DFT results

formula & space group & case & method & result \\
\hline
indium gallium zinc oxide & R3m, rhombohedral & As_In, ordered cell, neutral defect & r²SCAN & As-O bond length (3 nearest O atoms) 1.96 Å; k_stretch(As–O) for the 3 nearest O atoms 3.4 eV/Å²; interatomic distance r between As and its 4th–5th closest O atoms 2.43 Å; As–O stretching force constant for the 4th to 5th nearest O atoms -1.0 eV/Å²; 6th shortest As–O interatomic distance 2.46 Å; bond-stretching force constant k between As and its 6th closest O atom -1.0 eV/Å² \\
beta-Ga2O3 & C2/m & As on O's site, threefold (two tetrahedral Ga neighbors) O site, charge +1 & GGA-PBEsol & dNN(As–O) 1.95 Å; radial force constant of the shortest As–O pair 7.8 eV/Å²; As-Ga bond length (2 nearest Ga atoms) 2.28 Å; k_stretch(As–Ga) for the 2 nearest Ga atoms 12.9 eV/Å²; 3rd shortest As–Ga interatomic distance 2.30 Å; As–Ga stretching force constant for the 3rd nearest Ga atom 12.1 eV/Å² \\